Calculated properties

Q: What does r²SCAN give for TaMoFe4 [F-43m]?
A: The imaginary dielectric function ε_2 (interband only) at 3 eV is 17 and the imaginary dielectric function ε_2 (interband only) at 5 eV is 13.

Q: What does r2SCAN+rVV10 give for C₈H₁₂N₂O₃ [P2₁, no. 4]?
A: The electron effective mass m* is 5.00 m_e.

Q: What does r²SCAN give for Sr2IrAu3Sn4 [P-4m2]?
A: The resistivity–mean free path product along the worst axis is 48.5 ×10⁻¹⁶ Ω m².

Task: estimate the r2SCAN+rVV10 result for TlEuBr₃ [Cmcm, no. 63].
Answer: average QTAIM charge of Tl 0.70 e, average QTAIM charge of Eu 1.53 e and average QTAIM charge of Br -0.74 e

Q: What does r²SCAN give for Sc₂NiPtSb₂ [Pm, no. 6]?
A: The bulk modulus K is 117 GPa.

Q: What does r²SCAN give for NiPd₂Bi₄ [C2/m, no. 12]?
A: The elastic modulus c44 is 37.4 GPa, the elastic modulus c55 is 26.5 GPa, the elastic modulus c66 is 24.9 GPa, the elastic modulus c15 is -15.8 GPa, the elastic modulus c25 is 8.1 GPa and the elastic modulus c35 is 12.6 GPa.

Q: What does r2SCAN+U give for Ba₁₀MgMn₆O₂₄F₂ [P1, no. 1]?
A: The VBM offset between the two spin channels is 1.60 eV and the fully spin-polarised energy range at the bottom of the conduction band is 0.99 eV.

Task: estimate the r2SCAN+U result for CrSn(PO₄)₂ [P2₁/m, no. 11].
Answer: ΔE_hull 95 meV atom⁻¹, ρ_calc 4.04 g/cm³ and formation energy E_f calculated with spin–orbit coupling (SOC) -2.254 eV/atom

Task: estimate the r²SCAN result for Sc₃MgO [Cmcm, no. 63].
Answer: magnitude of C_Q(O) 0.428 MHz and max. NQR freq. (O) 0.117 MHz

Task: estimate the r²SCAN result for MgInGaO₄ [R3m, no. 160].
Answer: electron effective mass m* 0.28 m_e

Q: What does r2SCAN+rVV10 give for C₂₀H₂₂O₆ [C2, no. 5]?
A: The electron effective mass m* is 1.90 m_e.

Q: What does HSE give for Ba₆As₂PCl₃ [C2/m, no. 12]?
A: The calculated E_g^dir is 1.76 eV and the calculated electronic band gap E_g with SOC included is 1.71 eV.

Q: What does r2SCAN+U give for TlBa2PuF8 [I-4m2]?
A: The magnetic moment per atom is 0.42 μB per atom.

Q: What does r2SCAN+rVV10 give for C14H20MnN2O10 [P-1]?
A: The manganese site moment is 4.23 Bohr magnetons.

Task: estimate the r2SCAN+rVV10 result for AgSnGe₂Te₄ [P2/m, no. 10].
Answer: Fermi-level DOS including spin-orbit effects 0.43 per eV per atom

Task: estimate the r²SCAN result for Ga₂Al₂Sn [I4/mmm, no. 139].
Answer: unscreened free-carrier plasma energy ħω_p 7.15 eV, lowest principal unscreened plasma frequency 6.01 eV, lowest-energy plasmon 14.14 eV, −Re(ε)/Im(ε) at a wavelength of 633 nm 0.70, α_s (opaque sample) 20 % and visible transmittance T_vis at a film thickness of 10 nm 7 %